Simulation summary

hcp Ag (P6_3/mmc) / PBE+D3 (remark: doubtful) / ⟨vF⟩: 12.54 10⁵ m/s